Calculations on the band of the antisymmetric Hf-N stretch of N bonded to two C and Hf (mixed with the rock of CH3 bonded to N; symmetric N-C stretch of CH3 bonded to N; one mode per cell) at the reacting site after the step O-H* + HfCp(NMe2)3 → O-Hf(NMe2)3* + CpH on (101) surface of α-cristobalite SiO$_2$ with 4.9 Q³ silanols/nm² (1.6 nm² cell) with GGA-PBEsol (remark: not checked against measurements; the product may have lower forms) yield an integrated IR absorption intensity per cell, polarised along the surface normal of 0.9 km/mol.
With r²SCAN, we obtain for an O atom (neighbours Zn at 1.95 Å (which has 2 O), Zn at 2.06 Å (4 O), In at 2.23 Å (6 O), In at 2.28 Å (6 O); 3.77 Å from the defect) at an O vacancy holding one H (charge 0; as H on metal; the missing O was bonded to 1 In and 2 Zn; nearest metals Zn at 1.9 Å, In at 2.2 Å, Zn at 2.2 Å, In at 2.8 Å and Zn at 3.1 Å) in a-In–Ga–Zn–O with cation ratio In:Ga:Zn = 2:1:3 (remark: a learned potential made the glass; it may ionize in a larger cell; this form is never the stable one in HSE06) a s contribution to the local spin moment in the PAW sphere of 0.007 electrons and a spin-up minus spin-down p occupancy of the atom's PAW sphere of 0.046 electrons.